Computed values

| Formula | Symmetry | System | Theory | Remark | Result |
|---|---|---|---|---|---|
| an isolated pair of neutral Na and Sr atoms | - | lowest electronic state found, spin-unrestricted | scalar-relativistic CCSD(T) | unlike r2SCAN's | twice the total spin projection (2S_z) at 0.8 Å 1 |
| Ta(CH3)F4 adsorbed on Al-terminated Al3Ta(110) | - | - | r²SCAN+rVV10//rev-vdW-DF2 | the same calculation in rev-vdW-DF2 missed its lab check; some starts fell apart, so it may be short-lived | formation energy referenced to solid Ta and gas-phase CH4, HF and H2 -6.09 eV |
| Al7GaN8 | Cm, #8 | substitutional Zn impurity at the Al site (ZnAl), ordered alloy, Wyckoff position 2a, coordinated by 4 N at an average distance of 1.90 Å | DD-RSH-CAM | a lower state may be missing; this method missed its lab check | (0/+) thermodynamic transition level above the valence band edge 0.51 eV; (0/+) thermodynamic transition level below the conduction band edge 5.48 eV; (−/0) thermodynamic transition level above the valence band edge 1.40 eV; (−/0) thermodynamic transition level below the conduction band edge 4.58 eV |
| the gas-phase dissociative electron attachment e⁻ + GaH2(OSiMe3) → GaH2 + OSiMe3⁻ | - | - | CCSD(T)//ωB97X-D3(BJ) | not checked against measurements | 0 K thermochemical limit for the reaction 1.87 eV |
| gas-phase DEA reaction CF3OCF3 + e⁻ → CF3OCF2 + F⁻ | - | parent molecule: bis(trifluoromethyl) ether | PBE0-D3(BJ)//ωB97X-D3(BJ) | not checked against measurements | 0 K thermochemical limit for the reaction 2.00 eV |
| initially bare amorphous InGaZnO4 surface after substitution of 2 Br for each of 0.9 O atoms per nm² | - | reaction O(surface) + Br2(g) → 2 Br(surface) + 1/2 O2(g), lateral cell area of 1.16 nm² | rev-vdW-DF2//r²SCAN+rVV10 | not checked against measurements; one patch of a glass that a learned potential made | avg. reaction energy, zero to current coverage -1.52 eV |
| Si(110):H (1 H per top Si) | - | etch step (*Si)(*SiH)SiF2 → the surface without it + SiF2(g) (SiF2 leaving; once the site has reacted with 1 HF), periodic slab with a lateral area of 1.25 nm² | transition-state theory on rev-vdW-DF2//r²SCAN+rVV10 | r2SCAN+rVV10 missed its lab check on barriers | decadic logarithm of the rate coefficient in s⁻¹ for passage over the barrier at 25 °C -18.2; decadic logarithm of the rate coefficient in s⁻¹ for passage over the barrier at 250 °C -4.5; decadic logarithm of the rate coefficient in s⁻¹ for passage over the barrier at 600 °C 2.9 |
| gas-phase dissociative electron capture by [SiF4(py)] producing [SiF4]⁻ and neutral pyridine | - | py: pyridine | ωB97M-V//ωB97X-D3(BJ) | not checked against measurements | 0 K thermochemical limit for the reaction 0.76 eV |